First-principles data

We ran HSE on rhombohedral Y₄PdAu₂Zn (space group R-3m, rhombohedral) (-2% strain applied along the [11-20] axis) and found that its calculated band gap is 0.0 eV. When RbAlPH (space group P63mc) is calculated with HSE06+BSE, the refractive index at 589 nm with excitons is 2.626. We ran DFT-LDA on Rb2SBr4 (space group I4/mmm) (remark: doubtful) and found that its hole mass (harmonic mean over directions) is 6.718 m_e. We ran DFT-LDA on C3H6N10Se3 (space group P1) (at 2 GPa) and found that its calculated band gap is 0.2 eV.